First-principles data

- atom of arsenic inserted among 2 Ti and 6 Si neighbours in a void of the amorphous Ti0.50Si0.50 contact film on Si (sample no. 6, site no. 3): r²SCAN (VASP, unrelaxed) segregation energy with respect to a bulk site 3.19 eV, electron injection barrier shift -0.039 eV
- Sn_Si at the a-Mo0.33Si0.67/Si contact (plane 2, site 1, 4 Si neighbours, sample 2): HSE06 + spin-orbit coupling segregation energy with respect to a bulk site 0.02 eV, electron injection barrier shift -0.047 eV
- Al-doped a-Ti0.33(Si,Ge)0.67/Si0.5Ge0.5 contact sample 4 (dopant on Si site 1, plane 5, coordination: 1 Ge + 3 Si): r²SCAN (VASP, unrelaxed, k points: 4) segregation energy with respect to a bulk site -0.16 eV, electron injection barrier shift 0.897 eV
- substitutional B on Si site 3 (4 Ti and 2 Si neighbors) in layer 1 of the a-Ti0.50Si0.50/Si interface (sample 14): r²SCAN (VASP, unrelaxed, k points: 2) segregation energy with respect to a bulk site -0.16 eV, electron injection barrier shift 0.05 eV
- Sb for Si in plane 1 (site 1, with 2 Pt and 2 Si as neighbours) at a contact of amorphous Pt0.50Si0.50 on Si, sample 2: r²SCAN (our DFT code, on VASP's structure, k points: 4, spin orbit: False) segregation energy with respect to a bulk site -0.85 eV, electron injection barrier shift -0.102 eV
- substitutional Al on Si site 1 (2 Ti and 4 Si neighbors) in the film of the amorphous Ti0.50Si0.50/Si contact (sample 6): HSE06 + spin-orbit coupling segregation energy with respect to a bulk site -1.44 eV, electron injection barrier shift 0.152 eV
- Ga-doped a-Ti0.62(Si,Ge)0.38/Si0.5Ge0.5 contact sample 3 (dopant on Si site 1, plane 2, coordination: 1 Ge + 3 Si): HSE06 + spin-orbit coupling segregation energy with respect to a bulk site -0.51 eV, electron injection barrier shift 0.104 eV
- substitutional Sn on Si site 1 (3 Ti and 3 Si neighbors) in layer 1 of the a-Ti0.50Si0.50/Si interface (sample 7): HSE06 + spin-orbit coupling segregation energy with respect to a bulk site -0.3 eV, electron injection barrier shift 0.005 eV